DFT-PBE gives CoPdNi<sub>2</sub> [#12] (+1% axial strain in the [100] direction) a longest distance from Co to its first shell of neighbours of 2.599 Å and a mean transverse strain of -0.274 %.
DFT-PBE predicts that Li<sub>3</sub>PS<sub>2</sub>Se<sub>2</sub> [#113] (Cmm2 site ordering, fraction of unlike pairs = 29%) (remark: doubtful: the cells may differ in a second way, such as a distortion that only some of them made, so their differences needn't come from the stated change) has an energy relative to the Fmm2 order of -21.26 meV/atom.
DFT-HSE06 gives CdPbSe<sub>2</sub> [#156] a computed smallest direct gap of 2.303 eV.
DFT-r2SCAN gives InGaAlP<sub>3</sub> [#8] (+0.8% (100) biaxial strain) a hole mass (harmonic mean over directions) of 0.275 m_e, an energy relative to the unstrained cell of 1.447 meV/atom and a mean in-plane stress, positive in tension of 1.352 GPa.
DFT-PBE predicts that SnSi5Ge6 [Pm] has an energy of formation of 0.06 eV per atom.
DFT-PBE predicts that YAlSi<sub>2</sub>O<sub>7</sub> [#5] (remark: without LO-TO splitting) has a top optical phonon of 960 cm⁻¹.
DFT-PBE gives an atomically thin sheet of CrOCl (chromium(III) oxychloride) a largest spin moment on one atom of 2.709 μB.
CHGNet 0.3.0 (machine-learned potential) predicts that PbTe (lead telluride) [#194] (-1.5% (0001) biaxial strain) has an energy relative to the unstrained cell of 1.879 meV/atom and a mean in-plane stress, positive in tension of -0.545 GPa.